crystal  case  functional  remark  transition level below conduction band (0/-2) [eV]  transition level below conduction band (0/-1) [eV]  transition level below conduction band (-1/-2) [eV]
single O2 molecule in an interstitial position in amorphous InGaZnO4 cooled from the melt at 270 K/ps  void-adjacent site whose q = 0 configuration is triplet O2 bound end-on to In, O–In = 2.59 Å, distal O not metal-bound  HSE06  a learned potential made the glass; not checked against measurements, and a related check on crystals missed; one site in one model  0.58  1.07  0.09